* MgPb4 [No. 164]: r2SCAN+rVV10 theoretical band gap 0.00 eV
* stannite copper cadmium germanium selenide, (001) surface: DFT-r2SCAN (remark: may be polar) surface energy σ 0.92 J/m²
* BaBeSiSe4 [No. 40], (010) surface: DFT-r2SCAN surface energy σ 0.44 J/m²
* BeMoN2 [No. 160]: r2SCAN+rVV10 total magnetic moment per atom 0.00 μB per atom
* Cs2VSe3 [Cmcm], temperature: 300: DFT-r2SCAN (remark: without scattering by spins) maximum directional lattice thermal conductivity at 300 K from the Boltzmann transport equation with r2SCAN 1.09 W/mK, average lattice thermal conductivity κL at 300 K without isotope scattering (Boltzmann transport equation, r2SCAN) 0.60 W/mK, aa component of the lattice thermal conductivity tensor at 300 K (BTE with r2SCAN force constants) 0.33 W/mK, b-axis lattice thermal conductivity at 300 K from the Boltzmann transport equation with r2SCAN 0.35 W/mK, r2SCAN BTE lattice thermal conductivity along c at 300 K 1.09 W/mK
* Mo3Ga2As8 [P-6m2], temperature: 300: Boltzmann equation in PET-MAD, on a structure that the potential relaxed and DFT didn't off-diagonal share of the lattice thermal conductivity at 300 K in an MLIP-based BTE calculation 1.63 %, relative contribution of four-phonon processes to the scattering of heat-carrying modes at 300 K, from the Boltzmann transport equation with a machine-learned potential 8.0 %, phonon mean free path at which the normalized cumulative κL reaches 0.5 (BTE with an MLFF, T = 300 K) 46.7 nm, κL along a at 300 K (MLIP, BTE) 12.03 W/mK, BTE-calculated LTC along the b axis at 300 K using a machine-learning force field (MLFF) 12.03 W/mK, κL,c(300 K) from MLIP + phonon BTE 6.19 W/mK
* η-manganese(II) nitride: DFT-r2SCAN B0 138 GPa
* Sc3GeO [No. 221]: DFT-r2SCAN atomic volume 16.1 A^3/atom
* vanadium monoxide [No. 59]: r2SCAN+U, quasi-harmonic to first order directionally averaged coefficient of linear thermal expansion αL at 300 K from r2SCAN+U 8.4 ×10⁻⁶ K⁻¹, average linear CTE (300–1000 K, r2SCAN+U) 10.1 ×10⁻⁶ K⁻¹, thermodynamic Grüneisen parameter at 300 K from r2SCAN with a Hubbard U correction 1.34, r2SCAN+U thermal pressure coefficient at 300 K 4.33 MPa/K
* half-Heusler MgAuSn [No. 216]: DFT-r2SCAN shear modulus 30 GPa, E-modulus 80 GPa
* KNaMgBr2Cl2 [No. 62]: DFT-r2SCAN shear modulus 5 GPa, E-modulus 13 GPa
* Sn2SiS4 [No. 14]: r2SCAN+rVV10 total magnetic moment per atom 0.00 μB per atom
* HfTi5N6 [No. 12], (10-1) surface: DFT-r2SCAN surface energy σ 1.51 J/m²
* Dy2Ni2Pb [No. 127]: DFT-PBEsol B0 91 GPa
* Zn2TiGeN4 [No. 7], (100) surface: DFT-r2SCAN surface energy σ 1.80 J/m²
* Be3N2 [Ia-3]: DFT-r2SCAN B0 227 GPa